DFT results

BeNi₃Ta₃B₂ in P6̄2m, hexagonal by r2SCAN → ρ 12.39 g cm⁻³, cohesive energy Ec 6.55 eV/atom, electronic DOS g(EF) 0.555 per eV per atom
HgPb₂F₆ in P6̄2c, hexagonal, compare: mixture by PBEsol against the same mixture → PBEsol energy relative to the mixture of competing phases 16 meV/atom